Task: estimate the PBEsol result for Zn2Si2PSbAs2 (space group C2).
Answer: hole effective mass (harmonic mean over directions) 0.152 m_e, Hill shear modulus 42.66 GPa, Young's modulus E in the Hill approximation 107.2 GPa, max. Γ phonon freq. (computed cell) 449.0 1/cm, formation energy referenced to the C2 phases of Zn2Si2PAs3 and Zn2Si2PSb3 8.899 meV per atom and ν (Hill average) 0.256

Q: What does r2SCAN give for Ti replacing Ta in M'-type gadolinium tantalate (doped with 25% titanium)?
A: The net spin magnetic moment per cell is 27 μB and the largest atomic spin magnetic moment is 6.742 μB.

Q: What does r2SCAN give for a neutral vacant Cs site in Cs2AuAs (space group Cmcm) (32-atom host supercell)?
A: The average outward relaxation of the first-neighbor shell around the defect is -0.062 Å and the largest host-atom relaxation distance is 0.667 Å.

Task: estimate the r2SCAN result for Si replacing Pd in L12 FePd3 (substituted fraction x = 1/24).
Answer: largest atomic spin magnetic moment 3.497 μB

Task: estimate the r2SCAN result for a (010) slab of Cs2TiF4Cl2 (space group C2/m) (13.7 Å slab).
Answer: VBM depth below vacuum 7.49 eV

Q: What does HSE12+SOC give for the (010) surface of Sr2HfBiO6 (space group P21/c) (6.0 Å film) (remark: doubtful: a missing or small moment may come from starting with too little spin, or none)?
A: The computed E_gap is 0.00 eV.

Task: estimate the r2SCAN+rVV10 result for a (110) slab of rocksalt tin arsenide (4.0 Å slab).
Answer: WF 5.11 eV

Q: What does r2SCAN give for a neutral F interstitial in Ge3Si3N8 (space group P-6) (28-atom cell, from the pure elements) (remark: doubtful: a missing or small moment may come from starting with too little spin, or none)?
A: The ΔEf is -0.41 eV.

Task: estimate the r2SCAN result for a (110) slab of Ca3Mg4La (space group P4/mmm) (8.3 Å slab) (remark: doubtful).
Answer: DOS within ~0.2 eV of EF 1.081 states/eV per atom

Q: What does LDA+SOC give for Au substituting for Pd in Ta3Pd2 (space group I4/mmm) (25% Au)?
A: The DOS within ~0.4 eV of EF is 0.734 states/eV per atom.

Task: estimate the r2SCAN result for Bi replacing Pb in PbS (lead sulfide) (space group P6_3/mmc) (substituted fraction x = 1/18).
Answer: unit cell dimension a 4.121 Å, c 7.346 Å, average distance from the dopant site to its 6 nearest neighbors 2.872 Å and volume change per atom 0.058 %

Task: estimate the HSE12s result for La6PtSe5 (space group C2/m).
Answer: DOS within ~0.4 eV of EF 0.485 states/eV per atom

Q: What does OFR2 give for Al2PAs (space group R-3m) (remark: doubtful: it includes the strain energy of another functional's geometry)?
A: The ΔEf is -0.31 eV per atom.

Q: What does r2SCAN give for neutral antisite Pt on the Bi sublattice in PtBiSb (space group P2_13) (24-atom host supercell)?
A: The DOS within ~0.4 eV of EF is 0.308 states/eV per atom.

Q: What does HSE06 give for a (110) slab of Sr2InSn (space group Fm-3m) (8.5 Å slab)?
A: The WF is 3.29 eV.

Q: What does r2SCAN give for a (110) slab of TiPtCuAl (space group F-43m) (8.6 Å slab)?
A: The E_surf is 1.83 J/m².

Q: What does r2SCAN give for H substituting for N (site 2 of 4) in Ti7NbN8 (space group R-3m) (4.17% H)?
A: The unit cell dimension a is 3.004 Å, the c is 59.02 Å, the average distance from the dopant site to its 6 nearest neighbors is 2.111 Å and the volume change per atom is -0.296 %.

Task: estimate the HSE06 result for neutral antisite P on the In sublattice (site 3 of 3) in In3Ga4P5As2 (space group Cm) (42 atoms per supercell, pure elements as reference) (remark: doubtful: it includes the strain energy of another functional's geometry).
Answer: ΔEf 2.08 eV

Q: What does HISS give for CdZn5S5Se (space group Cm)?
A: The computed largest Eg near the Fermi energy is 2.950 eV and the computed electronic gap between occupied and empty levels is 2.950 eV.

Q: What does N12 give for the (010) surface of ScZr7 (space group Immm) (9.8 Å film)?
A: The DOS within ~0.2 eV of EF is 1.397 states/eV per atom.

Q: What does r2SCAN give for a (100) slab of LaSeCl (space group Pnma) (7.5 Å slab)?
A: The conduction band minimum below the vacuum level is 3.88 eV.

Task: estimate the optB86b-vdW result for a (10-11) slab of Pd2AuSn4 (space group R-3m) (11.2 Å slab) (remark: doubtful).
Answer: WF 4.43 eV

Task: estimate the PBEsol+DMFT result for Ni3Fe2Co (space group P1).
Answer: largest lasting magnetic moment of any d shell in the paramagnetic regime 2.252 μB and largest instantaneous d-shell magnetic moment 2.599 μB

Task: estimate the PBEsol result for Pb replacing Ag in Ag4SSe (space group P4mm) (substituted fraction x = 1/16) (remark: doubtful: the moment doesn't fit the electron count, so bands are partly filled on this k-mesh).
Answer: computed electronic gap between occupied and empty levels 0.000 eV

Task: estimate the EAM (force field) result for MgNiPd3Ag4 (space group Imm2).
Answer: volume 16.2 Å³ per atom

Task: estimate the PBEsol result for a neutral vacant S site (site 2 of 4) in CdHgSSe (space group Cm) (32 atoms per supercell, pure elements as reference).
Answer: ΔEf 1.70 eV

Q: What does LDA give for RbKMgSnTe4 (space group I222)?
A: The ΔEf is -0.75 eV per atom.

Task: estimate the PBEsol result for a neutral Nb vacancy (14-fold site) in Nb3Ni2 (space group I4/mmm) (25-atom cell).
Answer: DOS within ~0.4 eV of EF 0.980 states/eV per atom

Task: estimate the PBEsol+DMFT result for Ru3Ga (space group P6_3/mmc).
Answer: largest lasting magnetic moment of any d shell in the paramagnetic regime 0.299 μB, largest instantaneous d-shell magnetic moment 1.586 μB and m*/m_band 1.377

Task: estimate the r2SCAN result for Ge replacing Ga (site 4 of 9) in Ir2Ga9 (space group Pc) (substituted fraction x = 1/36).
Answer: DOS within ~0.4 eV of EF 0.208 states/eV per atom

Q: What does r2SCAN-L give for I replacing Te (site 2 of 2) in Sc4GeTe3 (space group Cmmm) (substituted fraction x = 1/12) (remark: doubtful: it includes the strain energy of another functional's geometry)?
A: The ΔE_sub is 1.20 eV.

Q: What does HISS give for a (11-20) film of NiSnBi (about 8 Å thick (on the ordered crystal's own axes), with Sb for the outermost Sn)?
A: The computed E_gap is 0.00 eV.